First-principles data

DFT-LDA predicts that orthorhombic IrWNb2O8 (No. 44) has a density of states within about 0.4 eV of the Fermi level of 0.401 states/eV per atom. r2SCAN meta-GGA gives monoclinic Nb10W (No. 12) a density of states within about 0.4 eV of the Fermi level of 1.257 states/eV per atom. r2SCAN meta-GGA predicts that trigonal Al3B3Sb4As2 (No. 156) (-0.8% biaxial strain in the (0001) plane) has a density of states within about 0.4 eV of the Fermi level of 0.091 states/eV per atom, an energy relative to the unstrained cell of 1.454 meV/atom and a mean in-plane stress, positive in tension of -1.316 GPa. DFT (PBEsol) predicts that orthorhombic PuGe (No. 62) (remark: doubtful) has a density of states within about 0.4 eV of the Fermi level of 2.602 states/eV per atom. revTPSS predicts that tetragonal Ag5SbO4Te (No. 129) has a density of states within about 0.4 eV of the Fermi level of 0.086 states/eV per atom. DFT (PBEsol) predicts that monoclinic Ni3PdTi2HfP4 (No. 6) (-1% biaxial strain in the (001) plane) has a density of states within about 0.4 eV of the Fermi level of 0.369 states/eV per atom, an energy relative to the unstrained cell of 2.682 meV/atom and a mean in-plane stress, positive in tension of -3.177 GPa. r2SCAN meta-GGA gives tetragonal In4AgCuNi6 (No. 139) a density of states within about 0.4 eV of the Fermi level of 0.529 states/eV per atom. r2SCAN meta-GGA predicts that orthorhombic Ga6PtNi3La (No. 38) has a density of states within about 0.4 eV of the Fermi level of 0.390 states/eV per atom. DFT (PBEsol) predicts that Ba3SrCo2O9 (P-3m1) has a density of states within about 0.4 eV of the Fermi level of 0.590 states/eV per atom, a spin polarisation near the Fermi level of -84.28 % and a largest spin moment on one atom of 1.266 μB. HSE12 predicts that Cd5MnPt6 (Immm) has a density of states within about 0.4 eV of the Fermi level of 0.187 states/eV per atom, a spin polarisation near the Fermi level of -4.07 % and a largest spin moment on one atom of 4.542 μB. DFT-LDA predicts that cubic InCo6O8 (No. 225) has a density of states within about 0.4 eV of the Fermi level of 1.125 states/eV per atom, a spin polarisation near the Fermi level of -91.62 % and a largest spin moment on one atom of 1.113 μB. r2SCAN meta-GGA predicts that orthorhombic Al4CoLa (No. 63) has a density of states within about 0.4 eV of the Fermi level of 0.411 states/eV per atom. HSE06 hybrid DFT predicts that V2Ni12Si7 (P-3) has a density of states within about 0.4 eV of the Fermi level of 0.249 states/eV per atom, a spin polarisation near the Fermi level of -39.95 % and a largest spin moment on one atom of 2.389 μB. HSEsol gives rhombohedral Sn6AuAg2Ni3Pd3 (No. 146) (-2% biaxial strain in the (10-10) plane) a density of states within about 0.4 eV of the Fermi level of 0.261 states/eV per atom, an energy relative to the unstrained cell of 9.029 meV/atom and a mean in-plane stress, positive in tension of -4.664 GPa. r2SCAN meta-GGA gives tetragonal W2Ca3N6 (No. 139) (+1% biaxial strain in the (001) plane) a density of states within about 0.4 eV of the Fermi level of 0.078 states/eV per atom, an energy relative to the unstrained cell of 2.846 meV/atom and a mean in-plane stress, positive in tension of 3.604 GPa. TASK predicts that monoclinic NbS2 (No. 12) has a density of states within about 0.4 eV of the Fermi level of 0.500 states/eV per atom.